Q: What does DFT (r2SCAN) give for tetragonal Na3SbS4 (space group P-421c)?
A: The elastic stiffness constant C11 is 46.7 GPa, the elastic stiffness constant C12 is 8.6 GPa, the elastic stiffness constant C13 is 16.6 GPa, the elastic stiffness constant C33 is 33.3 GPa, the elastic stiffness constant C44 is 5.7 GPa and the elastic stiffness constant C66 is 11.7 GPa.

Q: What does r2SCAN+rVV10 give for RaPoI (space group Immm)?
A: The CBM effective mass is 0.27 m_0.

Q: What does hybrid DFT (HSE06) give for Ba2Au7Sb (space group No. 115)?
A: The calculated band-gap energy is 0.00 eV.

Q: What does DFT (r2SCAN) give for MgVRhIr (space group P4mm)?
A: The average volume per atom is 14.3 Å3/atom.

Task: estimate the DFT (r2SCAN) result for CuPt-ordered Ga2AsP (space group No. 160).
Answer: effective mass of conduction electrons within the a–b plane 0.15 m_0 and electron effective mass along [001] 0.27 m_0

Task: estimate the r2SCAN+rVV10 result for C8H7CuO2S (space group Pc).
Answer: hole effective mass mh* at 4° from [100] 0.37 m_0 and m* of holes at 4° from the normal to (001) 1.6 m_0

Q: What does DFT (r2SCAN) give for Ba3In2O6 (space group No. 139)?
A: The mean Ba Bader volume is 24.0 Å^3, the mean In Bader volume is 13.4 Å^3 and the mean O Bader volume is 15.4 Å^3.

Q: What does DFT (r2SCAN) give for sodium monouranate (space group No. 65)?
A: The elastic stiffness constant C11 is 37.9 GPa, the elastic stiffness constant C12 is 25.0 GPa, the elastic stiffness constant C13 is 11.5 GPa, the elastic stiffness constant C22 is 67.2 GPa, the elastic stiffness constant C23 is 36.3 GPa and the elastic stiffness constant C33 is 247 GPa.

Q: What does DFT (r2SCAN) give for CaY2Au4In (space group No. 166)?
A: The volume-normalized absorption cross section of a small nanosphere in water (400–700 nm) is 24 μm²/μm³ and the volume-normalized absorption cross section of a small nanosphere in water (700–1350 nm) is 4.6 μm²/μm³.

Q: What does DFT (r2SCAN) give for Mg5ZrPd4 (space group No. 123)?
A: The calculated band-gap energy is 0.00 eV.

Task: estimate the DFT (r2SCAN) result for Pt9AuSn2 (space group No. 123).
Answer: g(EF) 0.81 per eV per atom

Q: What does DFT (r2SCAN) give for La2Ni (space group C2/m)?
A: The first-neighbor distance r(Ni–Ni) is 2.85 angstrom and the La–Ni nearest-neighbor distance is 2.88 angstrom.